First-principles data

Sc₃SnB in Pm3̄m, No. 221 | PBEsol | bulk elastic modulus: 89 GPa
Ge₄Te₃Se in P1̄, No. 2 | r²SCAN+D4 | bulk elastic modulus: 23 GPa
ScB₁₂ in Fm3̄m, No. 225 | PBEsol | bulk elastic modulus: 224 GPa
Ti₃Ni₄Ga₂ in R3̄m, No. 166 | r2SCAN | bulk elastic modulus: 158 GPa
Hf₄ZrC₄ in P1̄, No. 2 | r2SCAN | bulk elastic modulus: 201 GPa
Y₁₂Si₅S₂₈ in P1, No. 1 | r2SCAN | bulk elastic modulus: 70 GPa
YZrRu₂ in P4/mmm, No. 123 | r2SCAN | bulk elastic modulus: 153 GPa
InNb6Te3Se5 in P-6 | r²SCAN+rVV10 | bulk elastic modulus: 85 GPa
Mo₅As₄ in I4/m, No. 87 | r²SCAN+rVV10 | bulk elastic modulus: 167 GPa
Pd₃S₈ in R3̄, No. 148 | r²SCAN+rVV10 | bulk elastic modulus: 80 GPa
RhSn₂ in I4/mcm, No. 140 | r²SCAN+rVV10 | bulk elastic modulus: 128 GPa
Co₁₆Ru₄₇Cu in Cm, No. 8 | r2SCAN | bulk elastic modulus: 285 GPa
AgCd₂AlTe₄ in I4̄2m, No. 121 | r²SCAN+rVV10 | bulk elastic modulus: 46 GPa
Ti5CuSb2 in I4/mcm | r2SCAN | bulk elastic modulus: 123 GPa
HfGeTe₄ in Cmc2₁, No. 36 | r²SCAN+rVV10 | bulk elastic modulus: 29 GPa
Ag₂InTe₃ in Cc, No. 9 | r2SCAN | bulk elastic modulus: 43 GPa
Hf4FeSn2 in I4/mcm | r2SCAN | bulk elastic modulus: 87 GPa
TaGa₃ in I4/mmm, No. 139 | r2SCAN | bulk elastic modulus: 144 GPa
La₂Mo₃O₁₂ in C2/c, No. 15 | r2SCAN | bulk elastic modulus: 59 GPa
Sc3Mo2Si3 in P63/mcm | r2SCAN | bulk elastic modulus: 147 GPa
ZnBe2S3 in Cmc21 | r²SCAN+rVV10 | bulk elastic modulus: 92 GPa
Y₄TlS₂ in Cmcm, No. 63 | r²SCAN+rVV10 | bulk elastic modulus: 79 GPa
CaIrSi₂ in Cmcm, No. 63 | r2SCAN | bulk elastic modulus: 116 GPa
TlV4O10 in C2/m | r²SCAN+U | bulk elastic modulus: 65 GPa